Computed values

At the r²SCAN+U level, FeLi3Na2O4 (space group Pnnm, #58) shows an electric field gradient V_zz at Fe of 3.40 ×10²¹ V/m² and a η of the EFG at Fe of 0.98.
At the DFT (r2SCAN) level, Ni4ZrP2 (space group P42/mnm, #136) shows an electric field gradient V_zz at Zr of -3.78 ×10²¹ V/m², a η of the EFG at Zr of 0.65, an unsigned quadrupole coupling constant (QCC) of Zr of 16.1 MHz, a highest ν_NQR(Zr) of 4.50 MHz, an electric field gradient V_zz at Ni of -2.17 ×10²¹ V/m² and a η of the EFG at Ni of 0.65.
According to r²SCAN+U, RuNiLi4O6 (space group C2, #5) has an electric field gradient V_zz at Ni of -6.11 ×10²¹ V/m², a η of the EFG at Ni of 0.05, an unsigned quadrupole coupling constant (QCC) of Ni of 23.9 MHz, a highest ν_NQR(Ni) of 12.0 MHz, an electric field gradient V_zz at Ru of 3.32 ×10²¹ V/m² and a η of the EFG at Ru of 0.52.
At the DFT (r2SCAN) level, Be5Ir (space group F-43m, #216) shows an electric field gradient V_zz at Ir of 0.00 ×10²¹ V/m².